Calculated properties

Q: What does r2SCAN+rVV10 give for a surface O atom (bonded to 2 Hf, and to C of the adsorbate; accepting an H bond from O; 1.8 Å below the adsorbate-free surface's top heavy atom) beside intact adsorbed hexafluoroacetylacetone (enol) on amorphous HfO2 with 6.7 OH per nm² (coverage 0.84 per nm²) (remark: one small patch, and a learned potential made the glass; at best metastable, as a reacted form is lower; a bond of the surface opens)?
A: The O-Hf bond length (min) is 2.21 Å, the maximum O–Hf bond length is 2.37 Å, the distance from surface O to the bonded C atom of the adsorbate is 1.39 Å and the H···A hydrogen-bond length (accepted from O) is 2.04 Å.